First-principles data

At the LDA (VWN) level, A15 V3Al ((001)-plane biaxial strain: +0.5%) shows a density of states within about 0.2 eV of the Fermi level of 1.839 states/eV per atom. At the r²SCAN level, TiMoCo in Imm2 shows a density of states within about 0.2 eV of the Fermi level of 1.041 states/eV per atom, a mean Fermi velocity of 2.461 10⁵ m/s, a shear modulus (Hill average) of 65.02 GPa, a Young's modulus (Hill average) of 176.8 GPa, a Poisson's ratio (Hill average) of 0.360 and a longitudinal speed of sound in a polycrystal of 6.058 km/s. According to TM, Nb4Ta3Mo2 in P-3m1, trigonal (remark: doubtful) has a density of states within about 0.2 eV of the Fermi level of 1.037 states/eV per atom. At the MS-PBEl level, CsTiI3 in P6_3/mmc, hexagonal ((10-10)-plane biaxial strain: +2%, cell clamped out of plane) shows a density of states within about 0.2 eV of the Fermi level of 0.878 states/eV per atom, a spin polarisation near the Fermi level of 100 % and a largest spin moment on one atom of 1.564 μB.